{"compound": "3C-SiC", "space_group": "F-43m", "system": "Ag on Si's site, 3C polytype, charge 0, spin 3/2, about Td symmetry", "method": "DD-PBE0 on HSE06 geometries", "N↑ − N↓ summed over all Ag atoms [electrons]": 0.46, "N↑ − N↓ summed over all C atoms [electrons]": 2.33, "N↑ − N↓ summed over all Si atoms [electrons]": 0.21}
{"compound": "magnesium oxide", "system": "Ag substitutional on Mg, charge +2, spin 1/2, about D4h symmetry", "method": "PBEsol on HSE06 geometries", "N↑ − N↓ summed over all Ag atoms [electrons]": 0.30, "N↑ − N↓ summed over all Mg atoms [electrons]": 0.01, "N↑ − N↓ summed over all O atoms [electrons]": 0.68}